Simulation summary

IrZnGa in P-62m, (10-10) slab, film 8.2 angstroms in thickness; DFT (r2SCAN); density of states within about 0.2 eV of the Fermi level: 0.354 states/eV per atom